First-principles data

| Crystal | Space group | Theory | Bandgap pressure coefficient α_P [meV/GPa] | Theoretical band-gap deformation potential dE_g/d ln V [eV] | Theoretical logarithmic volume derivative of the minimum direct bandgap [eV] | Bulk modulus (K) [GPa] |
|---|---|---|---|---|---|---|
| CaGeSeO6 | P312 | r²SCAN | 44.2 | -5.21 | -5.78 | 118 |
| Ba4GeAs4 | P-43n | r2SCAN+rVV10 | -13.9 | 0.57 | 0.71 | 41.0 |